Formula, Case, Method, Remark, Frozen-fragment dissociation energy for loss of neutral HfBr [eV]
"m-HfO₂(1̄11) (bare, then O exchanged for 2 Br, 3.1/nm²)", "recoil ejection of HfBr from the surface, HfBr with its bridging ligands kicked collectively along the outward normal, 4 Hf–O + 1 Hf–Br + 1 Br–Hf bonds to the surface, Hf depth 2.50 Å below the top atom, cell area 1.31 nm², 0 K", DFT-r2SCAN, not checked against measurements, 19.39